Computed values

- InGaZnO₄ in the amorphous phase, O atom (bonded to 2 Ga and 1 Zn; to 1 In and 2 Ga without the defect; 2.06 Å from the defect) at an O vacancy (charge +2; the missing O was bonded to 1 Ga and 3 Zn; nearest metals Zn at 2.1 Å, Zn at 2.1 Å, Ga at 2.1 Å, Zn at 2.3 Å and Ga at 3.1 Å): LAK on r²SCAN geometries (remark: such values missed their lab check; a learned potential made the glass) ¹⁷O NMR quadrupolar coupling parameter C_Q 4.41 MHz